According to PBE, ZnCuO₂ (#156) (at 12 GPa) (remark: doubtful: it includes the strain energy of another functional's geometry) has an enthalpy difference with respect to the Cm structure of -12.09 meV atom⁻¹.